formula & system & method & remark & result \\
\hline
scandium-doped Hf0.5Zr0.5O2, monoclinic P21/c polymorph, 6.25% cation-site substitution, 1.56% of O sites vacant as compensation & εxx = εyy = +3% referred to the polar phase's (111) plane, this phase's own lowest-energy orientation, one SQS realization, Hf15Zr15Sc2O63 & r2SCAN+rVV10 & - & effective coordination number of Sc 6.1; mean bond length of scandium atoms 2.130 Å; effective coordination number of Hf 6.7; mean bond length of hafnium atoms 2.127 Å; effective coordination number of Zr 6.6; mean bond length of zirconium atoms 2.138 Å \\
antipolar orthorhombic (Pbca) ZrO2 with Sc on 6.25% of the cation sites and compensating vacancies on 1.56% of the O sites & clamped to the polar phase's (001) plane at -3% biaxial strain, in its own lowest orientation, one quasi-random Zr30Sc2O63 cell & r2SCAN+rVV10 & - & effective coordination number of Sc 6.3; mean bond length of scandium atoms 2.136 Å; effective coordination number of Zr 6.7; mean bond length of zirconium atoms 2.138 Å; effective coordination number of O 3.4; mean bond length of oxygen atoms 2.136 Å \\
scandium-doped Hf0.75Zr0.25O2, monoclinic P21/c polymorph, 6.25% cation-site substitution, 1.56% of O sites vacant as compensation & stress-free, Hf23Zr7Sc2O63 SQS supercell, one configuration & r2SCAN+rVV10 & - & effective coordination number of Sc 6.1; mean bond length of scandium atoms 2.126 Å; effective coordination number of Hf 6.7; mean bond length of hafnium atoms 2.126 Å; effective coordination number of Zr 6.5; mean bond length of zirconium atoms 2.129 Å \\
m-Hf0.5Zr0.5O2 (space group P21/c) with substitutional Ga at 6.25% and Sc at 6.25% of cation sites plus charge-compensating vacancies at 3.12% of O sites & stress-free, Hf14Zr14Ga2Sc2O62 SQS supercell, one configuration & r2SCAN+rVV10 & - & effective coordination number of Sc 5.7; mean bond length of scandium atoms 2.101 Å; effective coordination number of O 3.4; mean bond length of oxygen atoms 2.115 Å \\
Pca2₁ ZrO2 with Sc on 6.25% and Nb on 6.25% of the cation sites & stress-free, Zr28Sc2Nb2O64 SQS supercell, one configuration & r2SCAN+rVV10 & - & effective coordination number of Sc 6.6; mean bond length of scandium atoms 2.156 Å; effective coordination number of Zr 6.7; mean bond length of zirconium atoms 2.144 Å; effective coordination number of Nb 6.5; mean bond length of niobium atoms 2.043 Å \\
(La,Sc):Hf0.5Zr0.5O2, tetragonal P42/nmc, 3.12% La plus 3.12% Sc cation-site substitution with compensating vacancies on 1.56% of O sites & stress-free, Hf15Zr15LaScO63 SQS supercell, one configuration & r2SCAN+rVV10 & the tetragonal cell is distorted, and is tetragonal only on average & effective coordination number of Sc 6.2; mean bond length of scandium atoms 2.151 Å; effective coordination number of O 3.4; mean bond length of oxygen atoms 2.145 Å \\
wurtzite GaN with 50% Sc on the cation sublattice, the Sc atoms occupying only every other basal plane & no applied stress or strain, modeled with a Ga24Sc24N48 cell & r2SCAN+rVV10 & - & effective coordination number of Sc 3.9; mean bond length of scandium atoms 2.056 Å; effective coordination number of Ga 4.0; mean bond length of gallium atoms 1.992 Å; effective coordination number of N 3.9; mean bond length of nitrogen atoms 2.022 Å \\
rutile TiO2 supercell (8 formula units) containing 1 oxygen vacancy and 2 Sc substituting for Ti & lowest arrangement found, (110) film clamped to the lattice of RuO2, space group Imm2 & r2SCAN+rVV10 & not checked against measurements; for one orientation of the dopants & effective coordination number of Sc 6; maximum Sc displacement from the ideal position 0.09 Å; maximum O displacement from the ideal position 0.16 Å \\
antipolar orthorhombic (Pbca) Hf0.5Zr0.5O2 with Sc on 12.5% of the cation sites and Ta on 12.5% of the cation sites & stress-free, one quasi-random Hf12Zr12Sc4Ta4O64 cell & r2SCAN+rVV10 & - & effective coordination number of Sc 6.7; mean bond length of scandium atoms 2.159 Å; effective coordination number of Hf 6.8; mean bond length of hafnium atoms 2.132 Å; effective coordination number of Zr 6.8; mean bond length of zirconium atoms 2.142 Å \\
Sc/F co-substituted tetragonal HfO2 of space group P42/nmc, with Sc on 6.25% of cation sites and F on 3.12% of anion sites & stress-free, Hf30Sc2O62F2 SQS supercell, one configuration & r2SCAN+rVV10 & - & effective coordination number of Sc 6.2; mean bond length of scandium atoms 2.109 Å; effective coordination number of Hf 6.6; mean bond length of hafnium atoms 2.133 Å; effective coordination number of O 3.3; mean bond length of oxygen atoms 2.132 Å \\
polar orthorhombic (Pca2_1) Hf0.5Zr0.5O2, Sc on 6.25% of cation sites, compensating O vacancies on 1.56% of O sites, uncompensated O vacancies on 1.56% of O sites & stress-free, Hf15Zr15Sc2O62 SQS supercell, one configuration & r2SCAN+rVV10 & - & effective coordination number of Sc 6.2; mean bond length of scandium atoms 2.136 Å; effective coordination number of Hf 6.6; mean bond length of hafnium atoms 2.127 Å; effective coordination number of Zr 6.5; mean bond length of zirconium atoms 2.139 Å \\
LaScO3 perovskite & +2% biaxial strain in the (110) film plane, Pnma symmetry & r2SCAN+rVV10 & not checked against measurements & effective coordination number of Sc 6; maximum Sc displacement from the ideal position 0.00 Å; maximum O displacement from the ideal position 0.58 Å \\